Calculated properties

Crystal & Symmetry & System & Method & Result \\
\hline
B2AsP & R3m & H interstitial & the study of a defect (r2SCAN+rVV10, against HSE06's band edges) & defect formation energy (DFE) with EF at the center of the band gap, under defect-favoring growth conditions 2.95 eV \\
Ba3Ge4Te & Pnma & Te vacancy & the study of a defect (r2SCAN+rVV10, against HSE06's band edges) & defect formation energy (DFE) with EF at the center of the band gap, under defect-favoring growth conditions 0.46 eV \\
Be2C & Fm-3m & interstitial H & the study of a defect (r2SCAN+rVV10, against HSE06's band edges) & defect formation energy (DFE) with EF at the center of the band gap, under defect-favoring growth conditions 3.09 eV \\
alpha-silver gallate & R-3m & Zn dopant on a Ga site & the study of a defect (r2SCAN, against HSE06's band edges) & defect formation energy (DFE) with EF at the center of the band gap, under defect-favoring growth conditions 1.16 eV \\
GaAl3N4 & Cm & interstitial Cu & the study of a defect (r2SCAN, against HSE06's band edges) & defect formation energy (DFE) with EF at the center of the band gap, under defect-favoring growth conditions 4.80 eV; Cu_i formation energy (EF at midgap, elemental Cu reference) 4.75 eV \\
ZnCsI3 & Cmc2_1 & Te dopant on an I site & the study of a defect (r2SCAN+rVV10, against HSE06's band edges) & defect formation energy (DFE) with EF at the center of the band gap, under defect-favoring growth conditions 1.11 eV \\
ordered Mg0.25Hg0.75Se & P-43m & Tc dopant on a Hg site & the study of a defect (r2SCAN+rVV10, against HSE06's band edges) & defect formation energy (DFE) with EF at the center of the band gap, under defect-favoring growth conditions 1.70 eV \\
La2Zr2O5S2 & I4/mmm & N on O's site & the study of a defect (r2SCAN, against HSE06's band edges, with one trapped carrier's self-interaction removed) & defect formation energy (DFE) with EF at the center of the band gap, under defect-favoring growth conditions 0.98 eV \\
calcium magnesium dioxide & Pmmn & Cu interstitial & the study of a defect (r2SCAN, against HSE06's band edges) & defect formation energy (DFE) with EF at the center of the band gap, under defect-favoring growth conditions 4.09 eV; Cu_i formation energy (EF at midgap, elemental Cu reference) 4.09 eV \\
Si4O7 & C2/c & Na interstitial & the study of a defect (r2SCAN, against HSE06's band edges, with one trapped carrier's self-interaction removed) & defect formation energy (DFE) with EF at the center of the band gap, under defect-favoring growth conditions 1.12 eV; Na_i formation energy (EF at midgap, elemental Na reference) 0.18 eV \\
Pd3Tl2Se4 & Fmmm & H interstitial & the study of a defect (r2SCAN+rVV10, against HSE06's band edges) & defect formation energy (DFE) with EF at the center of the band gap, under defect-favoring growth conditions 1.23 eV \\
ordered Mg0.75Zn0.25O & Pm-3m & H interstitial & the study of a defect (r2SCAN, against HSE06's band edges, with one trapped carrier's self-interaction removed) & defect formation energy (DFE) with EF at the center of the band gap, under defect-favoring growth conditions 2.16 eV \\